MnRh (Pm-3m) / DFT (PBE) / bulk elastic modulus 186 GPa
GaAs, same cell size and shape as GaP / SevenNet-0 (machine-learned potential) / bulk elastic modulus 95 GPa; vs experimental value: unstrained GaAs (zincblende, F-43m): bulk modulus 75.5 GPa (300 K)
Li3Bi (P63/mmc) / DFT (PBEsol) / bulk elastic modulus 25 GPa
hcp Ni / DFT (PBEsol) / bulk elastic modulus 227 GPa; vs experimental value: Ni (phase not stated): bulk modulus 183.6 GPa (single crystal, 300 K, cubic, derived from single-crystal elastic constants)